At the r2SCAN level, B3 BeTe shows a density of 4.99 g/cm³, an energy above competing phases of -465 meV/atom and a cohesive energy of 3.50 eV/atom. Experiment gives it a density of 5.09 g/cm³ (zincblende, calculated (X-ray) density) and a cohesive energy of 661 kJ/mol (heats of formation).
At the r2SCAN level, orthorhombic Nd1 Ni1 Si3 (Cmmm, No. 65) shows a density of 5.56 g/cm³, an energy above competing phases of 7 meV/atom and a states at Fermi level of 0.24 per eV per atom.
At the r2SCAN level, orthorhombic Cu2 S1 Se2 Sn1 (Cmc2$_{1}$, No. 36) shows a density of 5.44 g/cm³, an energy above competing phases of 40 meV/atom and a cohesive energy of 3.52 eV/atom.
At the r2SCAN level, orthorhombic Hf1 O5 Y2 (Pnma, No. 62) shows a density of 6.61 g/cm³, an energy above competing phases of 33 meV/atom and a cohesive energy of 7.44 eV/atom.
According to r2SCAN, monoclinic La3 Mg7 Sn4 (C2/m, No. 12) has a density of 4.81 g/cm³, an energy above competing phases of 11 meV/atom, a cohesive energy of 3.14 eV/atom and a states at Fermi level of 0.29 per eV per atom.
According to r2SCAN, L12 Cu$_{3}$Au has a density of 12.36 g/cm³, an energy above competing phases of -10 meV/atom, a cohesive energy of 3.82 eV/atom and a states at Fermi level of 0.26 per eV per atom.
At the r2SCAN level, hexagonal O1 Pb3 Zr5 (P6$_{3}$/mcm, No. 193) shows a density of 9.83 g/cm³, an energy above competing phases of 39 meV/atom, a cohesive energy of 5.31 eV/atom and a states at Fermi level of 0.60 per eV per atom.
According to r2SCAN+rVV10, cubic H7 Mn4 (P$\bar{4}$3m, No. 215) has a density of 5.13 g/cm³, an energy above competing phases of -14 meV/atom, a cohesive energy of 2.83 eV/atom and a states at Fermi level of 0.18 per eV per atom.